Simulation summary

Within r2SCAN, hexagonal K₂SiF₆ (remark: signs depend on the cell's orientation) is found to have a d33 (SHG) of -0.05 pm/V and a d31 (SHG) of 0.05 pm/V.
C₈H₁₀K₄O₁₃ (space group C2) was studied in r2SCAN (remark: signs depend on the cell's orientation), where its d14 (SHG) equals -0.19 pm/V, its d22 (SHG) equals 0.13 pm/V, its d16 (SHG) equals -0.06 pm/V and its d23 (SHG) equals 0.01 pm/V.
Y₁₁Nb₃O₂₄ (space group P1) was studied in r2SCAN (remark: signs depend on the cell's orientation), where its d32 (SHG) equals 0.76 pm/V, its d33 (SHG) equals -0.63 pm/V, its d23 (SHG) equals -0.51 pm/V, its d11 (SHG) equals 0.40 pm/V, its d12 (SHG) equals 0.33 pm/V and its d22 (SHG) equals 0.30 pm/V.
CuAlGeS₄ (space group I4̄) was studied in r2SCAN (remark: signs depend on the cell's orientation), where its d14 (SHG) equals -19.1 pm/V and its d31 (SHG) equals 17.2 pm/V.